Computed values

## HfI2Cl2 in No. 13
r2SCAN+rVV10 results
electric field gradient Vzz at Hf: 3.16 ×10²¹ V/m²
Hf-site field-gradient asymmetry parameter: 0.65
Hf quadrupolar coupling magnitude: 257 MHz
highest NQR transition frequency for Hf: 52.6 MHz
electric field gradient Vzz at I: 18.3 ×10²¹ V/m²
I-site field-gradient asymmetry parameter: 0.51

## CuCaBaF7 in No. 14
r2SCAN shifted to the HSE06 gap results
refractive index n at 18° from [100] (λ = 589 nm): 1.61
index of refraction along b at a wavelength of 589 nm: 1.63
589 nm refractive index for polarization 21° off the c-axis: 1.65

## ZnMnInS4 in Imma
r2SCAN meta-GGA results
electric field gradient Vzz at Zn: -1.31 ×10²¹ V/m²
Zn-site field-gradient asymmetry parameter: 0.52
Zn quadrupolar coupling magnitude: 3.86 MHz
highest NQR transition frequency for Zn: 1.11 MHz
electric field gradient Vzz at Mn: 1.03 ×10²¹ V/m²
Mn-site field-gradient asymmetry parameter: 0.22

## YNiCu in Pmma
r2SCAN meta-GGA results
n(Y 4d) per atom summed over filled states: 2.2
band center ε_4d − EF of occupied Y states: -2.50 eV
n(Ni 3d) per atom summed over filled states: 8.9
band center ε_3d − EF of occupied Ni states: -1.90 eV
n(Cu 3d) per atom summed over filled states: 9.7
band center ε_3d − EF of occupied Cu states: -3.23 eV